DFT results

At the transition-state theory with Eckart tunneling on PW6B95-D3(BJ)//ωB97X-D3(BJ) level, the gas-phase reaction HfCpCl3 + SiCl(OSiH3)3 → HfCl4 + Si(OSiH3)3(cyclo[CHCHCHCHCH]) (second reactant: a molecular model of a chloride; surface modeled: silica) (remark: not checked against measurements) shows a log10 k at 100 °C (high-pressure limit, k in cm³ molecule⁻¹ s⁻¹) of -44.0, a log10 k at 200 °C (high-pressure limit, k in cm³ molecule⁻¹ s⁻¹) of -38.6, a log10 k at 300 °C (high-pressure limit, k in cm³ molecule⁻¹ s⁻¹) of -35.0 and a log10 k at 400 °C (high-pressure limit, k in cm³ molecule⁻¹ s⁻¹) of -32.4.

At the transition-state theory with Eckart tunneling on r2SCAN-D4//ωB97X-D3(BJ) level, the gas-phase abstraction Si(OCH3)4 + H → Si(OCH2)(OCH3)3 + H2 shows a log10 k at 100 °C (high-pressure limit, k in cm³ molecule⁻¹ s⁻¹) of -10.7, a log10 k at 200 °C (high-pressure limit, k in cm³ molecule⁻¹ s⁻¹) of -10.6, a log10 k at 300 °C (high-pressure limit, k in cm³ molecule⁻¹ s⁻¹) of -10.5 and a log10 k at 400 °C (high-pressure limit, k in cm³ molecule⁻¹ s⁻¹) of -10.4.

At the transition-state theory with Eckart tunneling on PW6B95-D3(BJ)//ωB97X-D3(BJ) level, gas-phase ligand exchange between TiCl$_{4}$ and SiH$_{2}$Cl$_{2}$ to form TiHCl$_{3}$ and SiHCl$_{3}$ (remark: not checked against measurements; part of the path wasn't followed, so the barrier may be higher) shows a log10 k at 100 °C (high-pressure limit, k in cm³ molecule⁻¹ s⁻¹) of -29.2, a log10 k at 200 °C (high-pressure limit, k in cm³ molecule⁻¹ s⁻¹) of -26.1, a log10 k at 300 °C (high-pressure limit, k in cm³ molecule⁻¹ s⁻¹) of -24.1 and a log10 k at 400 °C (high-pressure limit, k in cm³ molecule⁻¹ s⁻¹) of -22.7.

At the transition-state theory with Eckart tunneling on ωB97M-V//ωB97X-D3(BJ) level, gas-phase ligand exchange between MoO$_{2}$Cl$_{2}$ and SiH(CH$_{3}$)$_{3}$ to form MoH(O)$_{2}$Cl and SiCl(CH$_{3}$)$_{3}$ (remark: not checked against measurements) shows a log10 k at 100 °C (high-pressure limit, k in cm³ molecule⁻¹ s⁻¹) of -25.9, a log10 k at 200 °C (high-pressure limit, k in cm³ molecule⁻¹ s⁻¹) of -23.6, a log10 k at 300 °C (high-pressure limit, k in cm³ molecule⁻¹ s⁻¹) of -22.0 and a log10 k at 400 °C (high-pressure limit, k in cm³ molecule⁻¹ s⁻¹) of -20.9.

At the transition-state theory with Eckart tunneling on r2SCAN-D4//ωB97X-D3(BJ) level, the gas-phase reaction Ru(EtCp)(dmpd) + Si(NH2)4 → Ru(NHSi(NH2)3)(dmpd) + EtCpH (second reactant: a molecular model of an amino group; surface modeled: silicon nitride; EtCpH: 1-ethylcyclopentadiene, dmpd: 2,4-dimethylpentadienyl) (remark: not checked against measurements; another of the model's groups binds in the highest saddle, which may lie too low) shows a log10 k at 100 °C (high-pressure limit, k in cm³ molecule⁻¹ s⁻¹) of -35.0, a log10 k at 200 °C (high-pressure limit, k in cm³ molecule⁻¹ s⁻¹) of -31.1, a log10 k at 300 °C (high-pressure limit, k in cm³ molecule⁻¹ s⁻¹) of -28.5 and a log10 k at 400 °C (high-pressure limit, k in cm³ molecule⁻¹ s⁻¹) of -26.7.

According to transition-state theory with Eckart tunneling on r2SCAN-D4//ωB97X-D3(BJ), gas-phase ligand exchange between BBr$_{3}$ and Al(CH$_{3}$)$_{3}$ to form BBr$_{2}$CH$_{3}$ and Al(CH$_{3}$)$_{2}$Br (remark: not checked against measurements; overstated, as the saddle lies below the reactants) has a log10 k at 100 °C (high-pressure limit, k in cm³ molecule⁻¹ s⁻¹) of -15.4, a log10 k at 200 °C (high-pressure limit, k in cm³ molecule⁻¹ s⁻¹) of -15.3, a log10 k at 300 °C (high-pressure limit, k in cm³ molecule⁻¹ s⁻¹) of -15.1 and a log10 k at 400 °C (high-pressure limit, k in cm³ molecule⁻¹ s⁻¹) of -15.0.

At the transition-state theory with Eckart tunneling on PBE0-D3(BJ)//ωB97X-D3(BJ) level, the oxidative addition PtCl2(CO)2(g) + H2(g) → PtH2Cl2(CO)2(g) (remark: the same calculation in ωB97M-V missed its lab check on rates; may be far slower at low pressure) shows a log10 k at 100 °C (high-pressure limit, k in cm³ molecule⁻¹ s⁻¹) of -30.6, a log10 k at 200 °C (high-pressure limit, k in cm³ molecule⁻¹ s⁻¹) of -26.6, a log10 k at 300 °C (high-pressure limit, k in cm³ molecule⁻¹ s⁻¹) of -23.9 and a log10 k at 400 °C (high-pressure limit, k in cm³ molecule⁻¹ s⁻¹) of -22.1.

According to transition-state theory with Eckart tunneling on PBE0-D3(BJ)//ωB97X-D3(BJ), the gas-phase reaction Al(CH$_{3}$)$_{3}$ + HCOOH → Al(HCOO)(CH$_{3}$)$_{2}$ + CH$_{4}$ (remark: the same calculation in ωB97M-V missed its lab check on rates; in ωB97M-V at 300 °C it's limited by collisions, so only an upper bound; overstated, as the saddle lies below the reactants) has a log10 k at 100 °C (high-pressure limit, k in cm³ molecule⁻¹ s⁻¹) of -9.4, a log10 k at 200 °C (high-pressure limit, k in cm³ molecule⁻¹ s⁻¹) of -9.3, a log10 k at 300 °C (high-pressure limit, k in cm³ molecule⁻¹ s⁻¹) of -9.3 and a log10 k at 400 °C (high-pressure limit, k in cm³ molecule⁻¹ s⁻¹) of -9.3.